Simulation summary

NbZrHfN3 [Imm2]
functional: DFT (LDA)
remark: doubtful: it includes the strain energy of another functional's geometry
energy of formation: -1.91 eV per atom

ordered Cs0.5Li0.5TaO3 [R3m]
functional: SevenNet-l3i5 (machine-learned potential)
energy of formation: -2.48 eV per atom

V2TaN3 [Cm]
functional: revTPSS
remark: doubtful: it includes the strain energy of another functional's geometry
energy of formation: -1.20 eV per atom

BaAl2SnO6 [I-42m]
functional: revPBE
remark: doubtful: it includes the strain energy of another functional's geometry
energy of formation: -2.15 eV per atom

Ni2CoB3 [C2/m]
functional: DFT (r2SCAN)
energy of formation: -0.26 eV per atom

niobium monophosphide [Pnma]
functional: DFT (PBEsol)
energy of formation: -0.96 eV per atom

defect chalcopyrite ZnGa2Se4 [I-4]
functional: DFT (LDA)
energy of formation: -0.63 eV per atom

ordered Sn0.5Ge0.5S2 [P-42_1m]
functional: MACE-MPA-0+D3(BJ) (machine-learned potential)
energy of formation: -0.24 eV per atom

CaPbTi2O6 [P4mm]
functional: DFT (r2SCAN)
remark: doubtful: it includes the strain energy of another functional's geometry
energy of formation: -2.94 eV per atom

NbHf2Pb3O9 [P4/mmm]
functional: DFT (r2SCAN)
energy of formation: -2.61 eV per atom

TaZrSiGe [Pm]
functional: revPBE
remark: doubtful: it includes the strain energy of another functional's geometry
energy of formation: -0.49 eV per atom

ordered GeS0.2Se1.8 [P3m1]
functional: PET-OMAD-S (machine-learned potential)
remark: doubtful: it includes the strain energy of another functional's geometry
energy of formation: -0.17 eV per atom

LuTeVO6 [P-31c]
functional: PBE+U
energy of formation: -2.49 eV per atom

ordered Hf1.5Zr0.5NbN3 [P3m1]
functional: PET-OMat-S (machine-learned potential)
energy of formation: -1.53 eV per atom

NbHfSr2O6 [P4/mmm]
functional: DFT (LDA)
energy of formation: -3.67 eV per atom

BiTiBaNaO6 [F-43m]
functional: SevenNet-0 (machine-learned potential)
energy of formation: -2.09 eV per atom

Sn4ZnCuO10 [Amm2]
functional: revTPSS
remark: doubtful: it includes the strain energy of another functional's geometry
energy of formation: -1.41 eV per atom

NiCoRuTi [F-43m]
functional: DFT (LDA)
remark: doubtful: it includes the strain energy of another functional's geometry
energy of formation: -0.16 eV per atom

ZnSnS2 [Pmm2]
functional: PW91
energy of formation: -0.53 eV per atom

VBiCa2O6 [I4/m]
functional: DFT (PBE)
energy of formation: -2.23 eV per atom

Ni3PtGe4 [Pm]
functional: r2SCAN+rVV10
energy of formation: -0.33 eV per atom

PbSnSTe [Pmn2_1]
functional: rev-vdW-DF2
energy of formation: -0.42 eV per atom

In5N2As3 [C2]
functional: DFT (PBEsol)
energy of formation: -0.04 eV per atom

ordered Zr0.5Hf0.5O2 [P4/mmm]
functional: PBE+D3(BJ)-ATM
energy of formation: -3.44 eV per atom